According to DFT (PBEsol), Mg₃CdHg₂Se₂Te₄ in P1, triclinic (remark: doubtful: it relaxed to a cell whose proportions differ from the given one's by over 8%) has an E_form of -0.60 eV/atom.